Simulation summary

According to HSE06 hybrid DFT, Mg2CdZn2O5 in Imm2 has a computed direct band gap of 2.597 eV.